First-principles data

According to r2SCAN+U, monoclinic CrWF<sub>6</sub> (space group P2<sub>1</sub>/m, monoclinic) has a volume of 13.2 Å³ per atom.

At the DFT-r2SCAN level, orthorhombic Ba<sub>2</sub>InF<sub>7</sub> (space group P2<sub>1</sub>2<sub>1</sub>2<sub>1</sub>, orthorhombic) shows a net magnetic moment of 0.00 μB per atom.